With B3LYP-D4/C-PCM with no outer waters, we obtain for aqueous [AgI2]⁻ (linear, singlet) a silver–iodine bond length of 2.679 Å.